Compound  Symmetry  Method  Remark  Magnetic moment per atom [μB/atom]
fcc ruthenium monohydride  -  r²SCAN+rVV10  -  0.0
AuS₂Ti  P-6m2, no. 187  DFT (PBE)  -  0.0
1T-hafnium ditelluride  P-3m1, no. 164  r²SCAN+rVV10  -  0.0
CaSeO4  Cmce  r2SCAN meta-GGA  -  0.0
CaCsF₇Zr  Cmcm, no. 63  r2SCAN meta-GGA  -  0.0
PtPb2  I4/mcm  r2SCAN meta-GGA  -  0.0
Ag₃KS₄Sn  I222, no. 23  r2SCAN meta-GGA  -  0.0
CuInLa  P-62m, no. 189  r2SCAN meta-GGA  -  0.0
LiNbB2O6  P21  r2SCAN meta-GGA  -  0.0
Al₄FePr₂Si₂  I4/mmm, no. 139  DFT-LDA  4f moments left out  0.0
AsMgNa  P4/nmm, no. 129  r²SCAN+rVV10  -  0.0
zircon-type ZrSiO₄  -  r2SCAN meta-GGA  -  0.0
MgHfN2  R-3m  r2SCAN meta-GGA  -  0.0
In₃Se₂Te₂  R-3m, no. 166  r²SCAN+rVV10  -  0.0
lead(II) arsenate  C2, no. 5  r2SCAN meta-GGA  -  0.0
Ba2PI  R-3m  r²SCAN+rVV10  -  0.0
Pd₅Sr₃Y₂  P4/mmm, no. 123  r2SCAN meta-GGA  -  0.0
Am2O2(CN2)  P-3m1  r2SCAN meta-GGA  -  0.0
Na2LiYH6  P21/c  r2SCAN meta-GGA  -  0.0
N₂O₄Ta₂Th  C2/m, no. 12  vdW-DF3-opt2  -  0.0
Ce₃Ni₄Si₄  I4/mmm, no. 139  r2SCAN meta-GGA  -  0.2
Br₂Cd₂O  P-3m1, no. 164  r²SCAN+rVV10  -  0.0
PdAg2S  Cmcm  r2SCAN meta-GGA  -  0.0
ScHfF7  P42mc  r2SCAN meta-GGA  -  0.0
Zn2NBr  Pna21  r²SCAN+rVV10  -  0.0
Al₂Ba₃Si₂  Immm, no. 71  r²SCAN+rVV10  -  0.0
Ca3Zr2Nb2N8  C2  r2SCAN meta-GGA  -  0.0
double perovskite calcium orthotellurate  -  r2SCAN meta-GGA  -  0.0
Cs₂In₃Pd₄  P-3m1, no. 164  DFT-LDA  -  0.0
H₃LiMg  R-3, no. 148  r2SCAN meta-GGA  -  0.0
F₆Rb₂Se  Fm-3m, no. 225  r²SCAN+rVV10  -  0.0
Au₂PaPb  Fm-3m, no. 225  DFT (PBE)  -  0.0